Calculations on the aqueous cleavage of the Sn-O bond of Sn(OH)3-OSn(OH)2CH3 (a cluster model of a tin-oxo resist) by H2O2 (keeping its O-O bond) (3 further explicit waters, etchant at 1 mol/L, a path on which the metal first binds the new group) with r²SCAN-D4/SMD//B3LYP-D4 (remark: this method missed its lab check; in ωB97M-V/SMD it lies below a neighboring minimum, so is no barrier from that side; includes the metal's uptake of water; the metal may hold too few waters; forms with a further bridge, which can be much lower, were left out) yield a Gibbs energy of the second transition state relative to the separated reactants (H transfer, 25 °C) of -67.8 kJ/mol.
Calculations on the H2O2-induced oxidation in water of the Ge–Si linkage in a GeH(OH)2–SiH3 cluster representing SiGe (multistep oxidation in 1 M etchant with 3 extra explicit solvent waters) with r²SCAN-D4/SMD//B3LYP-D4 (remark: this method missed its lab check; in ωB97M-V/SMD it lies below a neighboring minimum, so is no barrier from that side) yield a Gibbs energy of the second transition state relative to the separated reactants (Ge-Si breaks, 25 °C) of 58.3 kJ/mol.